Q: What does r2SCAN+rVV10 give for the reaction O-Zr(C5H5)(NMe2)2* + H → O-Zr(C5H5)(NMe2)* + HNMe2 (ligand's removal by a hydrogen atom; following O-H* + ZrCp(NMe2)3 → O-Zr(C5H5)(NMe2)2* + HNMe2; the grafted Zr is bonded to one O of the surface) on alpha-cristobalite SiO2 (101) surface, single silanol coverage 4.9 /nm² (1.63 nm² cell) (remark: not checked against measurements; other bonds change too)?
A: The reverse barrier (from the adsorbed products) is 1.48 eV and the overall barrier (largest rise from any state to a later one, desorption included) is 1.20 eV.